Q: What does vdW-DF-cx give for Sr2ZnAs2 (P3m1)?
A: The C44 is 9.31 GPa, the Poisson's ratio from the Hill-averaged bulk and shear moduli is 0.320, the polycrystalline longitudinal elastic wave velocity vl is 3.706 km s⁻¹, the shear sound speed (polycrystalline) is 1.906 km s⁻¹ and the Debye temperature (elastic) is 207.5 K.

Q: What does DFT-r2SCAN give for InGa5AlP7 (R3m) (on the lattice of InGa5AlAs7)?
A: The mean distance to the closest neighbouring atom is 2.457 angstrom and the mean P-site bond distance (CN = 4) is 2.483 angstrom.

Q: What does DFT (LDA) give for trigonal Zn3Mg3Se5Te (No. 156)?
A: The formation enthalpy is -0.86 eV atom⁻¹.

Task: estimate the WC result for trigonal Pd3Ge2 (No. 164).
Answer: near-Fermi-level density of states (DOS, window half-width ≈ 0.2 eV) 0.587 states/eV per atom

Task: estimate the HSE06+D3(BJ) result for triclinic H2InCl5 (No. 1).
Answer: calculated band gap 4.97 eV

Task: estimate the DFT-r2SCAN result for AuNi3 (Pm-3m).
Answer: a-axis lattice constant 3.663 angstrom, density ρ 12.60 g/cc and mean distance to the closest neighbouring atom 2.590 angstrom

Task: estimate the DFT-PBEsol result for half-Heusler CuMgSb.
Answer: near-Fermi-level density of states (DOS, window half-width ≈ 0.2 eV) 0.143 states/eV per atom

Task: estimate the PET-MAD-S 1.6 (machine-learned potential) result for rhombohedral Ga5P2Sb3 (No. 160).
Answer: V/N 25.3 Å³ per atom

Task: estimate the DFT-HSE06 result for cubic Zn2CuHf (No. 216) (remark: without LO-TO splitting).
Answer: highest-frequency Γ mode without LO–TO splitting 196 cm^-1

Task: estimate the DFT-HSE06 result for orthorhombic Mg2AsN3 (No. 36).
Answer: calculated band gap 4.11 eV

Q: What does rVV10 give for Sc4PAsBi2 (P2/m) (at 1.5 GPa)?
A: The V/N is 23.2 Å³ per atom.

Task: estimate the PET-OMat-S+D3(BJ) (machine-learned potential) result for monoclinic AlIn3P3As (No. 8).
Answer: lowest zone-center optical phonon frequency (negative if imaginary) 43.94 cm^-1

Q: What does DFT-HSE06 give for triclinic SnAlNaTeSe3 (No. 1) (under 4 GPa pressure)?
A: The calculated Eg^dir is 2.743 eV.

Q: What does DFT-HSE06 give for tetragonal Al3Co2Mn (No. 123) (remark: doubtful)?
A: The formation enthalpy is -0.33 eV atom⁻¹.

Q: What does DFT (LDA) give for trigonal hafnium tungstate (No. 164)?
A: The V/N is 15.5 Å³ per atom.

Task: estimate the DFT-r2SCAN result for NiAl2 (Fm-3m).
Answer: near-Fermi-level density of states (DOS, window half-width ≈ 0.4 eV) 0.438 states/eV per atom and highest zone-center phonon frequency of the computed cell 333.6 cm^-1

Task: estimate the DFT-HSE06 result for Pt2Mo-type Ni2Mo (No. 71) (-4.5% (001) biaxial strain).
Answer: V/N 11.3 Å³ per atom

Q: What does mBEEF give for cubic YLaCd4 (No. 216)?
A: The formation enthalpy is -0.38 eV atom⁻¹.

Task: estimate the MACE-MPA-0 (machine-learned potential) result for tetragonal CuRh2W (No. 139).
Answer: C44 127.0 GPa, Poisson's ratio from the Hill-averaged bulk and shear moduli 0.328, polycrystalline longitudinal elastic wave velocity vl 5.454 km s⁻¹, shear sound speed (polycrystalline) 2.760 km s⁻¹ and Debye temperature (elastic) 382.6 K

Task: estimate the DFT-PBEsol result for orthorhombic AlZnMg (No. 63).
Answer: V/N 17.8 Å³ per atom

Task: estimate the DD-RSH-CAM result for rhombohedral Zn2SeTe (No. 160).
Answer: calculated Eg^dir 1.723 eV
Experimentally, ZnSe0.5Te0.5 (alloy, F-43m) has a band gap of 2.3 eV.

Task: estimate the MGGAC result for trigonal ZnHgBe2Te4 (No. 156).
Answer: direction-averaged hole mass mh (harmonic mean) 0.393 m₀

Task: estimate the rVV10 result for triclinic VN2F4 (No. 2).
Answer: magnetic moment 0.14 μB per atom

Q: What does HSEsol give for 2H-silver (-1% (11-20) biaxial strain)?
A: The near-Fermi-level density of states (DOS, window half-width ≈ 0.2 eV) is 0.240 states/eV per atom, the average vF is 14.64 10⁵ m/s, the energy relative to the unstrained structure is 1.462 meV/atom and the direction-averaged in-plane stress σip (positive for tension) is -1.622 GPa.